Compound  Space group  System  Functional  Remark  Atomic volume [A^3/atom]
MoCo4Al5  P4/mmm  -2.4% biaxial strain in the (001) plane  r2SCAN  -  11.9
CsAs4N3O6  P6/mmm  -  PET-OMat-S (machine-learned potential)  -  19.2
Ti10Zn8InGa  I4/mmm  -  PET-MAD-S 1.6 (machine-learned potential)  -  15.6
Zr6CN5  C2/m  -2% uniaxial strain along [010]  r2SCAN  -  12.1
CsNa2TaSe3O  Cm  at 3 GPa  r2SCAN  -  25.6
Mg2Hf2SnO8  C2/m  -  SevenNet-0 (machine-learned potential)  -  12.9
CaAgGe  P63/mmc  -  r2SCAN  -  21.8
Lu6Se5  C2/m  -  r2SCAN  -  23.2
CsGaSe2  Immm  at 8 GPa  revTPSS  -  25.9
CaSb  P6_3/mmc  +3% biaxial strain in the (0001) plane  SG4  doubtful: the k-mesh, or the interpolation on it, may be too coarse  33.1
Ti2CrZn  P4/mmm  -  MACE-MPA-0 (machine-learned potential)  -  14.7
SrCuSBr  P4/nmm  -  OFR2  -  22.6